Crystal; Symmetry; Case; Method; DOS near EF (about ±0.2 eV) [states/eV per atom]
NiCu4; #12; +1% biaxial strain in the (100) plane; r2SCAN; 0.414